Calculated properties

[DFT (PBEsol)] Sn2Os in Fmmm, no. 69: ΔH_f = 0.08 eV/atom
[r2SCAN meta-GGA] NiRh2Lu in P4/mmm, no. 123: ΔH_f = -0.47 eV/atom
[HSE06 hybrid DFT] Cu5NiMo in Cm, no. 8 (remark: doubtful: it includes the strain energy of another functional's geometry): ΔH_f = 0.26 eV/atom
[r2SCAN-L] ordered TaW0.8Mo0.2 in P4/mmm, no. 123: ΔH_f = -0.12 eV/atom
[SevenNet-l3i5+D3(BJ) (machine-learned potential)] C3H5P3O8 in Cmc21, no. 36: ΔH_f = -1.06 eV/atom
[PET-OMAD-S (machine-learned potential)] AuAgTa6 in P4/mmm, no. 123: ΔH_f = 0.05 eV/atom
[DFT (PBEsol)] NiRu5Nb2 in Pmmm, no. 47: ΔH_f = -0.17 eV/atom
[MACE-MPA-0 (machine-learned potential)] Zr3MgN4 in I4/mmm, no. 139: ΔH_f = -1.59 eV/atom
[SevenNet-l3i5 (machine-learned potential)] Ga2MoTi3 in Cmmm, no. 65: ΔH_f = -0.40 eV/atom
[HSE06 hybrid DFT] Zn2Zr5C3 in R-3m, no. 166: ΔH_f = -0.72 eV/atom
[r2SCAN meta-GGA] GaFeU in P-62m, no. 189 (remark: doubtful): ΔH_f = -0.16 eV/atom
[PET-MAD-S 1.6 (machine-learned potential)] Mg2Be2ZnTe5 in R3m: ΔH_f = -0.37 eV/atom
[DFT (PBEsol)] Cd2HgZnSe4 in Ima2: ΔH_f = -0.48 eV/atom
[BLYP] PdFeBaP2 in F222, no. 22 (remark: doubtful: it includes the strain energy of another functional's geometry): ΔH_f = -0.67 eV/atom
[HSE06 hybrid DFT] NbTa5 in P-3m1, no. 164 (remark: doubtful: it includes the strain energy of another functional's geometry): ΔH_f = -0.01 eV/atom
[r2SCAN meta-GGA] Ga2ZnBaGe in F222, no. 22, F222 configuration: ΔH_f = -0.42 eV/atom
[DFT (PBEsol)] ordered In1.5Ga0.5NSb in Pm, no. 6: ΔH_f = 0.02 eV/atom
[optB88-vdW] ordered Cs2PdTe1.5Se0.5 in Cmc21, no. 36, Cm configuration, 50% heteroatomic pairs (remark: doubtful: it includes the strain energy of another functional's geometry): ΔH_f = -0.88 eV/atom
[r2SCAN+rVV10] CoMn2N in P-6m2, no. 187 (remark: doubtful: it includes the strain energy of another functional's geometry): ΔH_f = -0.09 eV/atom
[DFT (PBEsol)] Sn2Hg6Se6TeS in Imm2: ΔH_f = -0.22 eV/atom
[DFT (PBEsol)] CuRh2Ge in Fm-3m, no. 225: ΔH_f = -0.39 eV/atom
[DFT (PBEsol)] Al6CuPtRh in P4mm, no. 99: ΔH_f = -0.44 eV/atom
[DFT-LDA] SnAlTa4 in I422, no. 97: ΔH_f = 0.05 eV/atom
[WC] MgHf2N in C2/m (remark: doubtful: it includes the strain energy of another functional's geometry): ΔH_f = -1.04 eV/atom
[MACE-MPA-0 (machine-learned potential)] IrCo5Ni in Cmmm: ΔH_f = 0.03 eV/atom
[r2SCAN meta-GGA] RhPt5Ru4 in P4/mmm: ΔH_f = 0.05 eV/atom
[DFT (PBEsol)] Cu3NiCo in Cm, no. 8: ΔH_f = 0.04 eV/atom
[OFR2] AlCu3Pt4 in I4/mmm, no. 139 (remark: doubtful: it includes the strain energy of another functional's geometry): ΔH_f = -0.44 eV/atom
[r2SCAN meta-GGA] SnAu2Mn in Fm-3m, no. 225: ΔH_f = -0.13 eV/atom
[PET-OMAD-S (machine-learned potential)] GaAu6Ag2Sb in C2, no. 5: ΔH_f = -0.03 eV/atom
[DFT (PBEsol)] GaNiMo4C2 in P-6m2, no. 187: ΔH_f = -0.06 eV/atom
[DFT (PBEsol)] Au6MnTi in C2/m, no. 12: ΔH_f = -0.19 eV/atom